Calculated properties

tetragonal V3Mn2Pb2NaO12 (I41/acd); r2SCAN+U; magnetic moment per atom: 0.00 Bohr magnetons per atom
tetragonal RuNiLaP2 (I-4m2); DFT (r2SCAN) (remark: the magnetic order is undecided); largest local moment: 0.27 Bohr magnetons; spontaneous magnetization: 0.08 T; magnitude of the spin polarisation of the Fermi-level density of states: 48 %; energy of the lowest non-ferromagnetic order relative to the ferromagnetic state: 3 meV per magnetic atom
ZrGe2O6 (P-31m), temperature: 300; DFT (r2SCAN); highest principal lattice thermal conductivity (LTC) at room temperature from an r2SCAN phonon BTE calculation: 17.79 W m-1 K-1; average LTC at room temperature excluding isotope scattering, from r2SCAN Boltzmann transport calculations: 17.61 W m-1 K-1; 4-phonon to total scattering rate ratio for heat-carrying modes (phonon BTE, r2SCAN, 300 K): 2.2 %; phonon mean-free-path at a normalised accumulated thermal conductivity of 0.5 at room temperature (Peierls–Boltzmann equation, r²SCAN): 54.2 nm; κ_lat along the a axis at room temperature from the phonon Boltzmann equation in r2SCAN: 17.79 W m-1 K-1; κph(300 K) parallel to b from the Peierls–Boltzmann equation at the r²SCAN level: 17.79 W m-1 K-1
monoclinic nickel thiophosphate (C2/m); r2SCAN+rVV10; mass per unit volume: 3.34 g/cm3; energy above the convex hull of competing phases: -63 meV per atom; energy of cohesion: 3.95 eV atom⁻¹
tetragonal Ir2SrSb2 (P4/nmm); DFT (r2SCAN); volume per atom: 22.1 A^3/atom
β-strontium dibromide (Fm-3m), gap: G0W0; the Bethe-Salpeter equation (on r2SCAN's bands, from G0W0's gap); theoretical optical gap (first bright exciton, based on the G₀W₀ band gap): 6.87 eV
monoclinic VBe2N3 (Cc); DFT (r2SCAN); ΔEf: -1.09 eV atom⁻¹
CaRuSi3 (I4mm); DFT (r2SCAN); shear modulus: 27.7 GPa; elastic modulus: 76.8 GPa